{"compound": "europium fluoride (EuF3)", "space_group": "Pnma", "method": "DFT-r2SCAN", "spin moment at the Eu site [Bohr magnetons]": 5.91}
{"compound": "rock salt EuSe", "space_group": "Fm-3m", "method": "BEEF-vdW", "spin moment at the Eu site [Bohr magnetons]": 6.86, "experiment": "ordered moment = 6.96 μB (NaCl type, for Eu, extrapolated to 0 K)"}
{"compound": "ZnEu2Ge2OS6", "space_group": "P-42_1m", "method": "DFT-PBEsol", "spin moment at the Eu site [Bohr magnetons]": 6.68}
{"compound": "barium europium zinc oxide (BaEu2ZnO5)", "space_group": "Pnma", "method": "DFT-HSE06", "spin moment at the Eu site [Bohr magnetons]": 5.90}
{"compound": "Eu2O6S", "space_group": "C2/c", "method": "vdW-DF-cx", "spin moment at the Eu site [Bohr magnetons]": 6.03, "spin moment at the O site [Bohr magnetons]": 0.25}
{"compound": "rock salt EuTe", "method": "rev-vdW-DF2", "spin moment at the Eu site [Bohr magnetons]": 6.83, "experiment": "ordered moment = 6.94 μB (NaCl type, for Eu, extrapolated to 0 K)"}
{"compound": "EuK2GeSe5", "space_group": "P2_1/c", "method": "rVV10", "spin moment at the Eu site [Bohr magnetons]": 6.70}
{"compound": "europium palladium silicide (EuPd2Si2)", "space_group": "I4/mmm", "method": "HSE06+D3", "spin moment at the Eu site [Bohr magnetons]": 6.86}
{"compound": "CdEuGeS4", "space_group": "Ama2", "method": "DFT-PBEsol", "spin moment at the Eu site [Bohr magnetons]": 6.73}
{"compound": "EuKPSe4", "space_group": "P2_1/m", "method": "r²SCAN0", "spin moment at the Eu site [Bohr magnetons]": 6.95}
{"compound": "EuCdGeSe4", "space_group": "Ama2", "method": "DFT-PBE", "spin moment at the Eu site [Bohr magnetons]": 6.80}
{"compound": "perovskite MnEuO3", "method": "DFT-HSE06", "spin moment at the Eu site [Bohr magnetons]": 5.88, "spin moment at the Mn site [Bohr magnetons]": 3.29}
{"compound": "fluorite EuF2", "method": "vdW-DF3-opt2", "spin moment at the Eu site [Bohr magnetons]": 6.71}
{"compound": "EuCd2P2", "space_group": "P-3m1", "method": "r²SCANh", "spin moment at the Eu site [Bohr magnetons]": 6.89}
{"compound": "europium iridium germanide (EuIrGe3)", "space_group": "I4mm", "method": "vdW-DF3-opt2", "spin moment at the Eu site [Bohr magnetons]": 6.69}
{"compound": "EuIr2Si2", "space_group": "I4/mmm", "method": "r²SCAN+rVV10", "spin moment at the Eu site [Bohr magnetons]": 6.66}
{"compound": "EuKGeS4", "space_group": "P2_1", "method": "optB88-vdW", "spin moment at the Eu site [Bohr magnetons]": 6.40}
{"compound": "EuBiW2O9", "space_group": "Pnma", "method": "PBE+U", "spin moment at the Eu site [Bohr magnetons]": 5.99}
{"compound": "EuK2SiSe5", "space_group": "P2_1/c", "method": "DFT-PBE", "spin moment at the Eu site [Bohr magnetons]": 6.79}
{"compound": "europium gold antimonide (EuAuSb)", "space_group": "P6_3/mmc", "method": "LAK", "spin moment at the Eu site [Bohr magnetons]": 6.93}
{"compound": "double perovskite EuBa2SbO6", "method": "r²SCAN+D3", "spin moment at the Eu site [Bohr magnetons]": 5.89}
{"compound": "Eu2W3O12", "space_group": "C2/c", "method": "HSE06+D3", "remark": "D3 may have made this false", "spin moment at the Eu site [Bohr magnetons]": 5.89}
{"compound": "MgEu9B20O41S2", "space_group": "P6_3/m", "method": "DFT-PBE", "spin moment at the Eu site [Bohr magnetons]": 6.34}
{"compound": "europium zinc phosphide (EuZn2P2)", "space_group": "P-3m1", "method": "PBE+D3", "spin moment at the Eu site [Bohr magnetons]": 6.69}